Computed values

Q: What does LDA (VWN) give for WS₂ (tungsten disulfide) (space group Pa-3) (pressurized to 3 GPa) (remark: doubtful: it includes the strain energy of another functional's geometry)?
A: The enthalpy relative to the R3m phase is 642.2 meV/atom.